DFT results

At the rev-vdW-DF2 level, loss of one H atom from adsorbed CH3CH(CH3)CH3 to the surface, forming CH3C(CH3)CH3* and H*, on Al-terminated NiAl(100) (remark: not checked against measurements) shows a reaction energy relative to isolated adsorbed species, without coadsorbate interactions of -0.43 eV.

At the r²SCAN on r²SCAN+rVV10 geometries level, the reaction Si-C + HCl → Si-Cl + H-C of one molecule with one Si-C bond in amorphous Si40C44H60 (SiC:H, [H] = 42 at.%) (for one 1.9 Å bond chosen for a low-energy transition state, attacked Si bonded to 4 C, leaving C bonded to 4 Si at 84°, 104° and 136° to that bond) (remark: the same calculation in r2SCAN+rVV10 missed its lab check on reaction energies; the glass is a bond-switching model) shows an energy of reaction from the separated gas molecule and glass, negative when energetically favored of 0.28 eV.

At the HSE06 (partly with r²SCAN force constants) + T-matrix and Boltzmann transport level, a nickel substitutional on aluminum in wurtzite AlN (defect charge -2, spin moment 1 μB, n_def = 1×10²⁰ cm⁻³, scattering by free carriers excluded, direction-averaged) (remark: the same calculation in r2SCAN missed its lab check on dopants that give free carriers; the defect's scattering is probably a little low; leaves out scattering by the defect's spin or reorientation; rough, as an atom is too loosely held to be harmonic) shows a lattice thermal conductivity (LTC) at T = 200 K of 167 W/m·K, a lattice thermal conductivity (LTC) at T = 400 K of 108 W/m·K and a lattice thermal conductivity (LTC) at T = 600 K of 79.2 W/m·K.

According to ωB97X-D3(BJ), the reactant complex of the gas-phase protolysis WO(NH2)F3 + NH3 → WO(NH2)2F2 + HF (singlet) has a d(W–F) for the bond broken by the reaction of 1.96 angstrom, a W–F Mayer BO (bond cleaved in the reaction) of 0.80, a d(H–N) for the bond broken by the reaction of 1.02 angstrom, a H–N Mayer BO (bond cleaved in the reaction) of 0.96, a W–N separation for the bond created by the reaction of 2.29 angstrom and a bond order (Mayer) of the W–N bond formed on going from reactants to products of 0.43.